Simulation summary

Compound, Symmetry, Case, Theory, Remark, Result, experiment
GaTe, No. 160, "two-dimensional crystal, 3 layers", LDA, doubtful, ionization energy 4.94 eV, GaTe (C2/m): ionisation energy = 4.95 eV
PbSeO3, P21/m, "sheet, 1 layer", r2SCAN+rVV10, -, computed smallest direct gap 4.459 eV, bulk PbSeO3 (P21/m): band gap = 3.17 eV
YNbSe4, No. 10, -, optB88-vdW, -, density of states within about 0.4 eV of the Fermi level 0.247 states/eV per atom, -
HgZnS2, No. 160, "neutral S monovacancy (V(S)) (next to 3 Hg and 1 Zn), 28-atom cell", r²SCAN, -, mean outward shift of the defect site's first shell of neighbours -0.346 Å; largest shift of a host atom 0.652 Å, -
layered LiCoO2, -, "neutral Co monovacancy (V(Co)), 28-atom cell", WC, -, net spin moment of the cell 3 μB; largest spin moment on one atom 0.346 μB, -
chalcopyrite CdGeP2, I-42d, "(110) surface, 4.0 Å film", r²SCAN, -, ionization energy 5.84 eV, -
Mn5Si3-type Ti5Si3, -, "Ge substituting for Si (Ge(Si)), 8.33% Ge", optB88-vdW, -, density of states within about 0.4 eV of the Fermi level 0.716 states/eV per atom, -
Ga2Al3PSb4, No. 8, "neutral Al monovacancy (V(Al)) (next to 4 Sb), 30-atom cell, from the pure elements", PET-OMat-S (machine-learned potential), -, formation energy 2.04 eV, -
Ti2CrN3, No. 71, "(010)-oriented surface, 8.3 Å film", HSEsol, -, largest spin moment on one atom 2.703 μB, -
TaSi, No. 194, "(0001)-oriented surface, 4.9 Å film", LDA, -, mean distance to the nearest neighbour 2.499 Å; distance between the film's outermost nuclei 3.139 Å; shortest distance between two atoms 2.499 Å, -
Ti4Pt4SiGe3, P-43m, -, MACE-MPA-0 (machine-learned potential), -, shear modulus (Hill average) 56.98 GPa; Young's modulus (Hill average) 153.4 GPa; highest zone-centre vibration of the computed cell 320.7 cm⁻¹; energy of mixing from TiPtGe and TiPtSi in the F-43m structure -1.332 meV/atom; Poisson's ratio (Hill average) 0.346; longitudinal speed of sound in a polycrystal 5.050 km/s, -
Cd2Hg2ZnTe5, No. 160, "(11-20)-oriented surface, 9.3 Å film", GGA-PBE, -, surface energy 0.14 J/m2, -